Relaxed structures from a DFT study of these cases:
- an O vacancy with added N near the interface of monoclinic HfO2(001) on amorphous SiO2
- an O vacancy near the interface of monoclinic HfO2(001) on amorphous SiO2

They can include metastable forms and reference structures, such as a clean host or a free molecule. Learned potentials proposed many of the starting structures, and made any amorphous part.

A periodic cell (Hf50NO177Si39, charge +5), relaxed in r2SCAN:
267
Lattice="11.4649 0 0 0.1224 11.5557 0 0 0 26.6217" pbc="T T T"
O 0.544 4.076 0.024
O 10.499 1.814 0.073
O 2.88 8.636 0.086
O 7.951 8.829 0.117
O 3.469 11.314 0.074
O 6.121 4.118 0.242
O 1.161 6.741 0.16
O 2.789 2.273 0.509
O 9.657 5.256 0.544
O 0.574 9.304 0.454
O 7.441 0.267 0.596
Hf 5.642 11.382 0.695
O 5.421 6.965 0.753
Hf 3.503 6.779 1.011
Hf 9.992 8.988 0.972
Hf 0.782 2.217 1.184
Hf 7.744 4.477 1.189
Hf 9.152 0.767 1.373
Hf 4.687 3.168 1.38
Hf 2.398 10.093 1.53
Hf 0.124 5.552 1.563
O 8.273 2.657 1.747
Hf 6.82 7.952 1.653
O 1.186 0.296 1.761
O 3.61 4.88 1.758
O 5.869 9.703 1.885
O 10.65 7.34 2.001
O 5.468 1.422 2.35
O 7.746 6.135 2.433
O 10.126 10.665 2.385
O 0.913 3.752 2.526
O 3.287 8.344 2.559
O 10.799 1.727 2.707
O 8.604 8.636 2.726
O 3.868 10.947 2.746
O 6.286 4.007 2.776
O 1.703 6.264 2.783
O 3.541 2.829 3.225
O 10.34 5.098 3.221
O 1.236 9.712 3.247
O 8.13 0.532 3.257
O 5.871 7.546 3.465
Hf 7.121 2.265 3.644
Hf 0.326 11.534 3.63
Hf 2.617 4.596 3.687
Hf 9.499 6.943 3.698
Hf 4.837 9.325 3.731
Hf 3.961 1.024 4.014
Hf 10.868 3.326 4.117
Hf 6.315 5.661 4.143
Hf 1.761 7.916 4.113
Hf 8.656 10.284 4.08
O 1.928 0.759 4.402
O 8.852 3.016 4.456
O 4.319 5.357 4.491
O 6.653 9.978 4.478
O 11.225 7.526 4.572
O 5.855 1.288 5.021
O 10.538 10.521 5.039
O 1.303 3.611 5.094
O 8.213 5.9 5.096
O 3.638 8.229 5.151
O 11.134 1.438 5.317
O 6.587 3.755 5.338
O 4.363 10.707 5.332
O 2.054 6.056 5.412
O 8.949 8.357 5.401
O 3.578 2.042 5.894
O 10.497 4.359 5.938
O 1.351 8.963 5.909
O 8.271 11.287 5.923
O 5.961 6.602 6.04
Hf 1.577 1.722 6.26
Hf 8.491 4.024 6.265
Hf 10.853 8.603 6.334
Hf 6.273 10.941 6.283
Hf 3.929 6.35 6.359
Hf 9.906 0.379 6.679
Hf 5.302 2.733 6.668
Hf 3.094 9.652 6.719
Hf 0.763 5.049 6.764
Hf 7.698 7.334 6.778
O 2.121 11.437 7.039
O 8.969 2.197 7.112
O 4.416 4.553 7.19
O 6.752 9.125 7.171
O 11.294 6.837 7.255
O 6.189 1.043 7.651
O 1.656 3.36 7.723
O 8.57 5.615 7.744
O 10.856 10.254 7.655
O 3.994 7.953 7.768
O 0.08 1.287 7.936
O 7.012 3.577 7.903
O 4.772 10.503 7.912
O 2.44 5.912 8.046
O 9.334 8.152 8.116
O 4.267 2.441 8.524
O 1.984 9.295 8.5
O 8.79 0.026 8.559
O 11.108 4.689 8.621
O 6.63 6.984 8.71
Hf 7.914 1.832 8.837
Hf 5.636 8.773 8.93
Hf 1.049 11.106 8.863
Hf 3.307 4.194 8.96
Hf 10.244 6.487 9.065
Hf 4.631 0.595 9.237
Hf 7.08 5.097 9.244
Hf 0.157 2.87 9.356
Hf 2.471 7.569 9.413
Hf 9.365 9.795 9.391
O 2.67 0.248 9.656
O 9.609 2.45 9.855
O 0.504 7.14 9.918
O 7.377 9.406 9.887
O 5.167 4.913 10.002
O 6.564 0.787 10.245
O 11.224 10.119 10.226
O 1.994 3.147 10.312
O 4.379 7.703 10.415
O 0.418 0.981 10.538
O 7.305 3.259 10.457
O 8.736 5.459 10.504
O 5.078 10.231 10.467
O 2.774 5.552 10.631
O 9.722 7.899 10.895
O 4.318 1.624 11.042
O 2.112 8.87 11.112
O 11.198 3.927 11.236
O 8.92 10.839 11.243
Hf 6.945 10.712 11.437
Hf 2.298 1.174 11.527
Hf 9.191 3.597 11.554
Hf 4.466 5.888 11.694
Hf 0.205 8.285 11.743
Hf 6.076 2.295 11.778
Hf 3.859 9.435 11.923
Hf 10.732 11.524 11.865
O 6.839 7.903 11.986
Hf 1.512 4.52 12.052
N 6.598 6.696 12.055
O 3.135 11.149 12.37
O 1.467 6.823 12.536
Hf 8.806 6.893 12.479
O 4.959 3.862 12.563
O 10.971 9.816 12.736
O 7.176 0.784 12.811
O 9.613 1.697 12.754
O 2.531 2.838 12.835
O 7.617 3.169 12.999
O 3.945 7.668 13.04
O 5.617 10.432 13.045
O 0.746 0.618 13.07
O 9.412 4.984 13.109
O 3.206 5.359 13.317
O 10.656 7.021 13.357
O 4.772 1.535 13.6
Si 8.228 1.786 13.632
Si 3.96 3.014 13.603
O 0.516 4.643 13.729
Si 2.641 6.858 13.654
Si 10.687 5.491 14.067
O 1.606 9.787 14.235
Si 5.233 11.535 14.224
O 8.185 7.355 14.286
Si 0.927 11.304 14.437
O 4.049 10.852 15.041
O 10.876 11.151 15.026
O 3.796 3.443 15.095
O 2.18 7.375 15.102
O 8.191 1.75 15.239
O 6.227 0.222 15.339
O 1.71 0.434 15.597
O 10.389 5.29 15.622
Si 1.573 8.819 15.568
O 8.953 9.395 15.707
Si 8.318 7.894 15.815
O 11.491 8.769 16.003
Si 10.405 9.989 16.076
Si 6.894 1.395 16.226
Si 3.021 11.09 16.268
O 5.954 2.713 16.384
O 6.838 7.906 16.425
Si 4.566 3.56 16.511
O 4.766 5.144 16.732
O 2.462 9.608 16.673
O 9.179 7.052 16.913
Si 10.315 5.92 17.124
O 3.547 0.335 17.49
O 0.277 6.579 17.507
O 10.407 10.642 17.53
O 3.52 2.978 17.579
O 4.621 7.699 17.622
O 7.215 0.801 17.685
Si 6.107 8.344 17.793
Si 4.269 6.138 17.922
O 6.3 9.94 17.857
O 2.7 5.98 18.183
O 10.026 4.839 18.319
Si 3.117 1.639 18.377
O 1.54 1.54 18.694
Si 7.054 11.1 18.706
Si 1.284 6.447 18.77
Si 10.109 10.709 19.111
O 5.113 5.646 19.21
O 6.695 7.745 19.191
O 8.5 10.69 19.322
O 1.43 7.855 19.527
O 10.697 0.486 19.674
O 4.004 1.678 19.705
Si 10.778 4.49 19.752
O 0.673 5.366 19.8
Si 0.454 1.518 19.906
O 11.21 2.955 19.941
O 10.813 9.456 19.861
O 6.004 11.379 19.899
Si 6.218 6.463 20.057
O 7.486 5.534 20.366
Si 0.795 9.003 20.445
O 1.856 10.237 20.453
Si 4.865 0.774 20.716
O 9.867 4.848 21.038
O 1.266 1.097 21.271
O 5.881 1.716 21.532
O 5.481 6.826 21.471
O 3.737 0.004 21.625
Si 8.383 5.032 21.61
Si 2.247 11.301 21.627
O 5.222 4.197 21.967
O 0.6 8.519 21.988
O 7.767 3.616 22.163
Si 6.27 3.022 22.365
Si 5.038 5.702 22.542
O 8.334 6.171 22.791
O 1.725 10.643 23.044
O 3.55 5.851 23.11
Si 0.779 9.337 23.366
O 6.076 2.531 23.914
O 5.981 5.799 23.864
Si 7.371 6.559 24.04
O 10.802 9.757 23.967
O 10.143 0.661 24.302
O 1.668 4.715 24.318
O 7.088 8.124 24.3
O 11.249 2.957 24.382
Si 3.183 5.172 24.528
O 1.379 8.386 24.54
O 8.288 10.369 24.476
O 3.563 1.431 24.585
O 10.655 5.459 24.746
Si 9.818 10.73 24.762
Si 4.823 2.455 24.89
O 4.09 3.893 24.961
Si 0.307 4.34 25.029
Si 11.1 1.584 25.166
Si 7.286 9.387 25.288
O 8.081 5.985 25.408
O 1.137 1.056 25.662
O 3.353 6.196 25.743
O 5.971 10.2 25.734
Si 9.653 6.164 25.785
Si 2.766 1.08 25.953
O 10.114 7.678 26.01
Si 1.398 8.225 26.13
O 5.23 1.836 26.369
O 9.936 10.748 26.409

A periodic cell (Hf50NO177Si39, charge +4, net moment 1 μB), relaxed in r2SCAN:
267
Lattice="11.4649 0 0 0.1224 11.5557 0 0 0 26.6217" pbc="T T T"
O 0.529 4.084 0.021
O 10.465 1.85 0.07
O 2.893 8.643 0.075
O 7.941 8.863 0.11
O 3.422 11.317 0.08
O 1.203 6.735 0.211
O 6.09 4.159 0.277
O 2.765 2.291 0.494
O 0.592 9.307 0.479
O 7.432 0.265 0.606
O 9.648 5.291 0.55
Hf 5.665 11.398 0.603
O 5.51 7.007 0.7
Hf 3.596 6.785 0.845
Hf 9.999 9.024 0.932
Hf 0.761 2.242 1.167
Hf 7.716 4.518 1.179
Hf 4.673 3.191 1.331
Hf 9.111 0.798 1.351
Hf 0.13 5.589 1.541
Hf 2.386 10.098 1.514
Hf 6.828 8.016 1.648
O 1.167 0.314 1.765
O 8.265 2.709 1.784
O 3.591 4.938 1.757
O 5.823 9.738 1.879
O 10.639 7.372 2.011
O 5.45 1.478 2.365
O 10.112 10.709 2.397
O 0.899 3.778 2.52
O 7.742 6.178 2.453
O 3.268 8.353 2.577
O 10.795 1.763 2.716
O 8.606 8.682 2.727
O 6.271 4.058 2.797
O 3.82 10.974 2.777
O 1.613 6.268 2.875
O 3.497 2.856 3.199
O 10.313 5.122 3.228
O 8.115 0.567 3.268
O 1.215 9.732 3.257
O 5.851 7.577 3.468
Hf 0.194 0.002 3.602
Hf 7.11 2.303 3.607
Hf 2.61 4.63 3.653
Hf 9.496 6.969 3.664
Hf 4.81 9.353 3.704
Hf 3.95 1.067 3.977
Hf 10.851 3.363 4.092
Hf 6.302 5.702 4.121
Hf 1.759 7.94 4.097
Hf 8.655 10.321 4.054
O 1.914 0.803 4.408
O 8.839 3.038 4.485
O 4.305 5.373 4.529
O 6.639 10.032 4.455
O 11.216 7.548 4.595
O 5.841 1.312 5.035
O 1.282 3.65 5.099
O 8.194 5.925 5.116
O 10.527 10.546 5.051
O 3.643 8.247 5.211
O 11.119 1.471 5.33
O 4.335 10.733 5.333
O 6.569 3.783 5.36
O 8.94 8.386 5.395
O 2.053 6.095 5.465
O 3.571 2.104 5.887
O 10.48 4.4 5.948
O 1.347 9.017 5.898
O 8.263 11.324 5.933
O 5.945 6.647 6.036
Hf 1.572 1.764 6.229
Hf 6.259 11.007 6.223
Hf 8.479 4.041 6.255
Hf 10.849 8.647 6.299
Hf 3.933 6.37 6.354
Hf 9.894 0.422 6.663
Hf 5.296 2.761 6.665
Hf 0.754 5.064 6.745
Hf 7.702 7.337 6.732
Hf 3.083 9.69 6.71
O 2.125 11.478 7.048
O 8.947 2.227 7.132
O 6.743 9.152 7.101
O 4.439 4.593 7.245
O 11.313 6.889 7.295
O 6.186 1.078 7.676
O 1.642 3.388 7.737
O 10.839 10.295 7.665
O 8.578 5.642 7.78
O 0.069 1.329 7.944
O 7.001 3.618 7.935
O 3.976 7.96 7.923
O 4.771 10.541 7.898
O 2.41 5.889 8.074
O 9.317 8.189 8.106
O 4.239 2.446 8.536
O 1.878 9.312 8.452
O 8.825 0.081 8.593
O 11.076 4.718 8.624
O 6.619 7 8.643
Hf 7.891 1.852 8.842
Hf 5.718 8.845 8.819
Hf 1.033 11.166 8.837
Hf 3.326 4.217 8.977
Hf 10.176 6.5 9.015
Hf 4.63 0.606 9.246
Hf 0.147 2.917 9.347
Hf 7.031 5.131 9.27
Hf 2.271 7.577 9.302
Hf 9.403 9.838 9.358
O 2.658 0.26 9.668
O 7.398 9.536 9.747
O 9.604 2.492 9.855
O 0.447 7.116 9.936
O 5.159 4.872 10.066
O 11.281 10.115 10.243
O 6.547 0.738 10.285
O 1.988 3.219 10.337
O 7.285 3.222 10.483
O 5.038 10.182 10.474
O 0.403 1.02 10.55
O 8.628 5.473 10.608
O 2.874 5.666 10.703
O 5.14 7.662 10.795
O 9.728 7.891 10.908
O 2.32 8.685 11.032
O 4.295 1.635 11.057
O 11.183 3.967 11.242
O 8.943 10.786 11.272
Hf 2.277 1.195 11.522
N 6.235 7.2 11.504
Hf 6.974 10.605 11.455
Hf 9.177 3.568 11.567
Hf 0.195 8.263 11.748
Hf 6.085 2.216 11.797
Hf 4.522 5.752 11.849
Hf 10.749 11.514 11.873
O 6.993 8.148 11.991
Hf 3.894 9.478 12.021
Hf 1.5 4.555 12.058
O 3.064 11.137 12.366
Hf 8.781 6.847 12.458
O 4.967 3.82 12.635
O 1.44 6.831 12.597
O 11.035 9.801 12.736
O 7.19 0.723 12.831
O 9.608 1.677 12.757
O 2.52 2.84 12.843
O 7.602 3.121 13.019
O 0.731 0.612 13.093
O 9.393 4.957 13.122
O 3.941 7.62 13.061
O 5.588 10.435 13.071
O 10.605 7.018 13.317
O 3.171 5.327 13.385
O 4.755 1.49 13.607
Si 3.937 2.958 13.643
Si 8.228 1.743 13.652
O 0.49 4.642 13.722
Si 2.635 6.849 13.695
Si 10.658 5.482 14.076
O 8.138 7.148 14.282
O 1.626 9.773 14.258
Si 5.23 11.519 14.274
Si 0.915 11.281 14.456
O 10.862 11.102 15.029
O 3.769 3.361 15.137
O 2.203 7.37 15.145
O 4.032 10.837 15.066
O 8.198 1.714 15.258
O 6.224 0.214 15.373
O 8.961 9.271 15.545
O 1.693 0.428 15.607
O 10.401 5.298 15.631
Si 1.577 8.809 15.601
Si 8.287 7.795 15.775
O 11.488 8.724 15.986
Si 10.361 9.907 16.039
Si 6.901 1.384 16.267
Si 3.004 11.097 16.3
O 5.97 2.715 16.387
O 6.814 7.865 16.381
Si 4.574 3.555 16.534
O 4.744 5.15 16.679
O 2.439 9.62 16.71
O 9.153 7.016 16.915
Si 10.309 5.907 17.153
O 3.55 0.361 17.492
O 0.258 6.58 17.541
O 10.261 10.516 17.499
O 3.558 2.995 17.632
O 4.627 7.694 17.619
O 7.208 0.785 17.719
Si 6.129 8.312 17.778
O 6.365 9.9 17.837
Si 4.267 6.13 17.902
O 2.697 5.982 18.154
O 10.023 4.802 18.319
Si 3.125 1.652 18.414
O 1.546 1.566 18.691
Si 7.05 11.064 18.737
Si 1.286 6.41 18.791
Si 10.092 10.641 19.104
O 5.132 5.6 19.156
O 6.729 7.679 19.153
O 8.49 10.682 19.379
O 10.737 0.416 19.57
O 1.434 7.793 19.584
O 4.01 1.663 19.736
Si 10.779 4.436 19.758
O 0.698 5.275 19.77
O 10.805 9.386 19.836
Si 0.442 1.478 19.892
O 11.146 2.889 19.948
O 5.954 11.318 19.886
Si 6.235 6.401 20.024
O 7.492 5.462 20.346
Si 0.78 8.963 20.466
O 1.844 10.194 20.464
Si 4.864 0.734 20.737
O 9.879 4.841 21.036
O 1.251 1.059 21.254
O 5.491 6.78 21.424
O 5.917 1.662 21.521
Si 8.389 4.993 21.609
Si 2.233 11.269 21.631
O 3.848 11.531 21.635
O 5.262 4.152 21.937
O 0.565 8.505 22.013
O 7.792 3.572 22.174
Si 6.291 2.972 22.362
Si 5.05 5.658 22.504
O 8.327 6.15 22.77
O 3.547 5.776 23.03
O 1.717 10.62 23.052
Si 0.756 9.327 23.39
O 5.977 5.795 23.833
O 6.06 2.474 23.902
Si 7.368 6.552 24.022
O 10.786 9.78 23.973
O 10.116 0.687 24.299
O 1.677 4.727 24.327
O 7.108 8.121 24.279
O 11.238 2.979 24.377
Si 3.209 5.158 24.489
O 8.275 10.393 24.482
O 3.516 1.402 24.561
O 1.345 8.372 24.567
O 10.66 5.481 24.75
Si 9.804 10.753 24.775
Si 4.789 2.415 24.863
O 4.089 3.86 24.927
Si 0.313 4.359 25.023
Si 11.071 1.611 25.163
Si 7.273 9.392 25.267
O 8.085 5.984 25.39
O 3.471 6.217 25.639
O 1.101 1.078 25.677
O 5.933 10.173 25.695
Si 9.652 6.187 25.781
Si 2.74 1.084 25.944
O 10.118 7.696 26.018
Si 1.392 8.209 26.159
O 5.189 1.811 26.35
O 9.96 10.777 26.411

A periodic cell (Hf50NO177Si39, charge +5), relaxed in r2SCAN:
267
Lattice="11.4649 0 0 0.1224 11.5557 0 0 0 26.6217" pbc="T T T"
O 10.452 1.87 0.044
O 0.521 4.1 0.003
O 2.895 8.656 0.063
O 7.938 8.886 0.103
O 3.409 11.327 0.067
O 1.214 6.746 0.213
O 6.056 4.171 0.255
O 2.75 2.302 0.472
O 0.59 9.319 0.46
O 7.42 0.29 0.58
O 9.648 5.302 0.56
Hf 5.656 11.411 0.564
O 5.528 7.011 0.686
Hf 3.61 6.798 0.806
Hf 9.996 9.042 0.91
Hf 0.747 2.264 1.141
Hf 7.686 4.552 1.145
Hf 9.099 0.822 1.318
Hf 4.645 3.204 1.3
Hf 0.126 5.606 1.525
Hf 2.376 10.113 1.495
Hf 6.826 8.042 1.637
O 1.156 0.331 1.749
O 3.574 4.965 1.746
O 8.245 2.742 1.758
O 5.808 9.758 1.864
O 10.64 7.396 2.005
O 5.436 1.507 2.348
O 7.739 6.201 2.447
O 10.1 10.736 2.378
O 0.89 3.797 2.505
O 3.259 8.37 2.571
O 10.782 1.788 2.695
O 8.6 8.705 2.72
O 6.257 4.095 2.776
O 3.802 10.993 2.769
O 1.59 6.284 2.887
O 8.098 0.593 3.237
O 3.473 2.875 3.174
O 10.308 5.146 3.225
O 1.198 9.748 3.237
O 5.84 7.599 3.459
Hf 0.183 0.021 3.571
Hf 7.099 2.333 3.565
Hf 2.605 4.653 3.633
Hf 9.494 6.989 3.644
Hf 4.799 9.374 3.684
Hf 3.939 1.092 3.948
Hf 8.645 10.353 4.024
Hf 10.843 3.386 4.068
Hf 6.297 5.728 4.104
Hf 1.754 7.962 4.08
O 1.902 0.821 4.399
O 6.629 10.054 4.442
O 8.828 3.06 4.471
O 4.298 5.394 4.533
O 11.21 7.568 4.595
O 5.827 1.341 5.012
O 10.512 10.568 5.032
O 1.268 3.681 5.089
O 8.187 5.949 5.116
O 3.639 8.273 5.213
O 11.108 1.498 5.31
O 6.557 3.814 5.34
O 4.325 10.763 5.323
O 8.932 8.406 5.398
O 2.046 6.128 5.474
O 3.557 2.147 5.859
O 10.468 4.432 5.939
O 1.341 9.063 5.878
O 8.249 11.371 5.897
O 5.945 6.685 6.041
Hf 1.562 1.793 6.199
Hf 8.472 4.062 6.229
Hf 6.251 11.054 6.186
Hf 3.931 6.395 6.344
Hf 10.848 8.677 6.277
Hf 9.881 0.452 6.626
Hf 5.283 2.797 6.63
Hf 0.738 5.098 6.728
Hf 7.713 7.354 6.719
Hf 3.074 9.73 6.689
O 8.94 2.253 7.121
O 6.768 9.195 7.094
O 2.129 11.521 7.052
O 4.436 4.624 7.26
O 11.308 6.926 7.305
O 6.161 1.119 7.646
O 10.819 10.332 7.645
O 1.631 3.425 7.732
O 8.555 5.673 7.796
O 0.053 1.359 7.925
O 6.987 3.634 7.908
O 3.974 7.99 7.94
O 4.771 10.571 7.894
O 2.399 5.92 8.081
O 9.3 8.207 8.127
O 1.845 9.345 8.421
O 8.776 0.089 8.549
O 4.198 2.461 8.504
O 11.054 4.738 8.619
O 6.56 7.011 8.696
Hf 7.859 1.864 8.805
Hf 5.739 8.877 8.762
Hf 1.001 11.194 8.818
Hf 3.279 4.229 8.951
Hf 10.18 6.525 9.02
Hf 4.578 0.651 9.21
Hf 0.116 2.933 9.33
Hf 7.026 5.121 9.255
Hf 2.245 7.635 9.262
Hf 9.383 9.885 9.327
O 2.635 0.237 9.677
O 9.583 2.496 9.835
O 7.394 9.511 9.772
O 0.455 7.126 9.93
O 5.172 4.884 10.097
O 6.472 0.721 10.245
O 11.253 10.111 10.222
O 1.956 3.201 10.331
O 0.365 1.018 10.535
O 7.253 3.183 10.45
O 5.009 10.003 10.511
O 8.546 5.437 10.677
O 2.878 5.61 10.721
O 4.26 1.647 11.036
O 9.762 7.769 10.976
O 2.329 8.672 11.028
O 11.158 3.977 11.237
O 5.653 7.443 11.23
O 8.92 10.826 11.231
Hf 6.949 10.645 11.438
Hf 2.234 1.21 11.503
Hf 9.156 3.54 11.555
Hf 6.055 2.211 11.779
Hf 0.194 8.225 11.758
Hf 4.48 5.655 11.865
N 6.692 7.407 11.937
Hf 10.728 11.493 11.867
Hf 1.466 4.523 12.072
Hf 3.837 9.519 12.085
O 7.268 8.476 12.166
O 3.052 11.185 12.391
Hf 8.878 6.725 12.571
O 1.434 6.774 12.578
O 9.584 1.668 12.743
O 4.942 3.788 12.656
O 11.002 9.764 12.715
O 7.168 0.731 12.807
O 2.504 2.814 12.844
O 7.572 3.123 12.995
O 3.929 7.561 12.995
O 0.706 0.586 13.079
O 5.574 10.435 13.066
O 9.461 4.848 13.181
O 3.15 5.28 13.409
O 10.659 6.928 13.452
O 4.745 1.47 13.604
Si 8.206 1.751 13.642
Si 3.908 2.917 13.669
Si 2.627 6.806 13.683
O 0.539 4.554 13.778
Si 10.707 5.374 14.17
O 1.633 9.737 14.224
O 8.136 7.03 14.345
Si 5.231 11.512 14.285
Si 0.91 11.249 14.441
O 10.863 11.049 15.012
O 2.229 7.354 15.126
O 4.035 10.811 15.061
O 8.187 1.72 15.243
O 3.745 3.324 15.158
O 6.233 0.206 15.37
O 8.984 9.193 15.534
O 1.693 0.4 15.581
Si 1.591 8.786 15.59
O 10.424 5.173 15.712
Si 8.309 7.726 15.817
O 11.51 8.687 15.984
Si 10.369 9.859 16.035
Si 6.903 1.382 16.27
Si 3.005 11.086 16.296
O 5.966 2.706 16.379
O 6.837 7.827 16.414
Si 4.57 3.546 16.547
O 4.738 5.142 16.666
O 2.447 9.604 16.694
O 9.189 6.955 16.943
Si 10.336 5.843 17.213
O 3.547 0.363 17.476
O 10.262 10.484 17.485
O 0.291 6.519 17.563
O 4.643 7.683 17.634
O 7.217 0.779 17.716
O 3.57 2.992 17.658
Si 6.144 8.304 17.798
O 6.38 9.894 17.824
Si 4.296 6.114 17.915
O 2.734 5.953 18.199
Si 3.13 1.643 18.425
O 10.036 4.77 18.395
O 1.552 1.563 18.697
Si 7.065 11.053 18.735
Si 1.315 6.373 18.824
O 5.204 5.577 19.134
Si 10.107 10.623 19.094
O 6.752 7.689 19.174
O 8.506 10.672 19.37
O 10.756 0.398 19.551
O 1.446 7.769 19.593
O 4.019 1.631 19.741
Si 10.807 4.412 19.826
O 0.731 5.245 19.814
O 10.822 9.369 19.822
Si 0.455 1.455 19.906
O 5.97 11.298 19.884
O 11.161 2.863 20.008
Si 6.276 6.395 20.03
O 7.542 5.476 20.372
Si 0.791 8.944 20.465
O 1.864 10.168 20.466
Si 4.881 0.71 20.741
O 9.915 4.829 21.106
O 1.27 1.027 21.259
O 5.503 6.767 21.416
O 5.932 1.646 21.518
Si 8.414 4.985 21.644
Si 2.256 11.241 21.633
O 3.87 11.503 21.642
O 5.272 4.141 21.919
O 0.557 8.496 22.011
O 7.8 3.562 22.185
Si 6.298 2.962 22.353
Si 5.053 5.644 22.488
O 8.334 6.131 22.817
O 3.545 5.765 22.999
O 1.736 10.597 23.055
Si 0.759 9.318 23.383
O 5.962 5.779 23.833
O 6.047 2.477 23.895
Si 7.35 6.535 24.044
O 10.796 9.786 23.975
O 10.104 0.696 24.277
O 1.655 4.774 24.313
O 7.098 8.106 24.292
O 11.243 2.989 24.354
O 3.5 1.4 24.54
Si 3.197 5.167 24.461
O 8.276 10.386 24.461
O 1.34 8.354 24.558
O 10.627 5.48 24.744
Si 4.768 2.419 24.84
Si 9.802 10.761 24.755
O 4.055 3.858 24.912
Si 0.298 4.374 25.003
Si 11.061 1.622 25.137
Si 7.271 9.394 25.251
O 8.054 5.974 25.432
O 3.482 6.228 25.609
O 1.085 1.083 25.664
O 5.929 10.179 25.673
Si 9.635 6.188 25.785
Si 2.724 1.09 25.923
O 10.103 7.697 26.016
Si 1.394 8.215 26.148
O 5.167 1.817 26.332
O 9.951 10.795 26.395
